Calculated properties

Formula	Symmetry	Case	Method	Remark	Result
B2PAs	I-42d	-	HSE06 hybrid DFT	-	theoretical direct band gap 2.087 eV
Cs2BaCd2Se4	C2/m	-	r2SCAN meta-GGA	-	lowest zone-centre optic mode frequency (negative when imaginary) 35.63 cm^-1; average ε∞ 4.530; n_avg (long-wavelength limit, mean over directions) 2.128
OsRbCsO2F4	Cm	-	r2SCAN meta-GGA	-	shortest Cs nearest-neighbour distance 3.048 Å; longest center-to-vertex distance in the Cs coordination polyhedron 3.357 Å
ordered Cd0.6Zn0.4S0.8Se0.2	R3m	-1.5% uniaxial strain parallel to [11-20]	BEEF-vdW	-	strain energy Es 1.082 meV per atom; uniaxial stress (+ tensile, − compressive) -0.812 GPa
ordered Hf0.5Zr0.5TaGe	I4mm	under uniaxial strain of +1% in the [110] direction, other dimensions fixed	r2SCAN meta-GGA	without LO-TO splitting	highest Γ-point phonon frequency 240 cm^-1
Ga6N2P3As	P3m1	-	DFT (PBEsol)	-	density of states N(E) averaged over approximately EF ± 0.4 eV 0.067 states/eV per atom
TaRhSn	F-43m	-	DFT (PBEsol)	-	theoretical band gap 1.10 eV
ordered K0.5Rb0.5HF2	I422	-	DFT (PBEsol)	-	theoretical direct band gap 6.972 eV